First-principles data

Q: What does GFN1-xTB (tight binding) give for In4P3N in P-43m (under biaxial strain of +1.6% in the (001) plane)?
A: The E_strained − E_unstrained is 3.085 meV per atom and the mean in-plane normal stress in the tension-positive convention is 1.268 GPa.

Q: What does PBEsol give for BaCl2 in P-62m (-2% uniaxial strain along [0001])?
A: The E_strained − E_unstrained is 1.519 meV per atom and the uniaxial normal stress (compression negative) is -0.793 GPa.

Task: estimate the PBEsol result for hexagonal-diamond Ge in P63/mmc (+3.6% biaxial strain in the (10-10) plane).
Answer: E_strained − E_unstrained 27.59 meV per atom and mean in-plane normal stress in the tension-positive convention 4.967 GPa

Task: estimate the WC result for natroxalate (NaCO2) (uniaxial strain ε = -1% along [010]).
Answer: E_strained − E_unstrained 0.278 meV per atom and uniaxial normal stress (compression negative) -0.743 GPa

Q: What does SevenNet-0 (machine-learned potential) give for Zr2NbN3 in I4/mmm (+1% uniaxial strain along [001])?
A: The E_strained − E_unstrained is 1.410 meV per atom and the uniaxial normal stress (compression negative) is 3.748 GPa.

Q: What does PBE+D3(BJ) give for WMoSe4 in P-3m1 (-0.5% uniaxial strain along [11-20])?
A: The E_strained − E_unstrained is 0.309 meV per atom and the uniaxial normal stress (compression negative) is -0.938 GPa.

Task: estimate the r2SCAN result for PbIn2O4 in Ama2 (+1.5% shear strain between [001] and [010]).
Answer: E_strained − E_unstrained 0.150 meV per atom and shearing stress 0.162 GPa

Task: estimate the PET-OMat-S (machine-learned potential) result for Si4GeSn3 in P2 (under +0.75% shear between [001] and [010]).
Answer: E_strained − E_unstrained 0.231 meV per atom and shearing stress 0.348 GPa